Calculated properties

| Formula | Symmetry | Method | Mean phonon frequency (Ga) [cm-1] | Mean phonon frequency (Ru) [cm-1] | Mean phonon frequency (F) [cm-1] |
|---|---|---|---|---|---|
| GaRuF₆ | R3̄, no. 148 | DFT-r2SCAN | 253 | 253 | 327 |